Rh2AuSn4 (space group R-3m) was studied in r2SCAN meta-GGA, where its energy width ΔE of the hyperbolic window equals 0.00 eV and its absorptive part ε_2 of the interband dielectric function averaged from 800 to 2500 nm equals 27.
Within r2SCAN meta-GGA, Ac3MnN8Re2 (space group P-3m1) is found to have a density of states at the Fermi level with spin-orbit coupling of 0.18 per eV per atom.
Within r2SCAN+U, CaNpO6Ti (space group P-31c) is found to have a number of electrons in occupied 6d states per Np atom of 1.6, a normalized first moment of the occupied Np 6d projected density of states about the VBM of -3.58 eV, a number of electrons in occupied 5f states per Np atom of 3.5, a normalized first moment of the occupied Np 5f projected density of states about the VBM of -1.52 eV, a number of electrons in occupied 3d states per Ti atom of 1.9 and a normalized first moment of the occupied Ti 3d projected density of states about the VBM of -3.11 eV.
FSeTl3 (space group P21/m) was studied in r2SCAN+rVV10 shifted to the HSE06 gap, where its n(0) equals 3.08, its high-frequency dielectric constant ε_∞ equals 9.49, its n(589 nm) equals 3.68, its optical birefringence (λ → ∞) equals 0.384, its birefringence (λ = 589 nm) equals 0.747 and its direct optical absorption onset E_onset at 1 μm⁻¹ equals 1.48 eV.
CdNi4Tm (space group F-43m) was studied in r2SCAN meta-GGA, where its Tm-5d N(E_F) per eV per Tm atom equals 0.20, its Ni-3d N(E_F) per eV per Ni atom equals 0.81 and its Cd-4d N(E_F) per eV per Cd atom equals 0.006.
MgV(CO3)2 (space group R-3) was studied in r2SCAN+U, where its theoretical E_g^dir equals 2.96 eV.
BiLa6Sb5 (space group C2/m) was studied in r2SCAN+rVV10, where its plasma energy ħω_p equals 0.99 eV, its v_F,rms equals 4.17 ×10⁵ m/s and its ρ_0λ product equals 219 ×10⁻¹⁶ Ω m².
Within r2SCAN meta-GGA, AgPd (space group I41/amd) is found to have an EFG tensor eigenvalue V_zz for Pd of -1.16 ×10²¹ V/m², a Pd quadrupolar asymmetry parameter η_Q of 0.00, a Pd quadrupolar coupling magnitude of 18.6 MHz, a max. NQR freq. (Pd) of 5.57 MHz, an EFG tensor eigenvalue V_zz for Ag of 1.17 ×10²¹ V/m² and an Ag quadrupolar asymmetry parameter η_Q of 0.00.